Calculated properties

1. subsurface interstitial C under the Ti(0001) surface, 1.9 C atoms/nm², most stable site up to 2.15 Å deep: RPBE on rescaled rev-vdW-DF2 geometries (remark: the same calculation in rev-vdW-DF2 missed its lab check on pure metals; magnetic, but relaxed without spin) absorption energy (C taken from gaseous CH4 minus 2 H2, negative if exothermic) 0.08 eV, energy relative to C on the surface -0.73 eV